DFT results

formula  space group  theory  remark  energy of mixing from SnSe and SnS in the Fm-3m structure [meV/atom]
ordered SnSe0.75S0.25  Pm-3m, no. 221  GGA-PBEsol  doubtful: the cell and its end members may not have kept one structure  10.20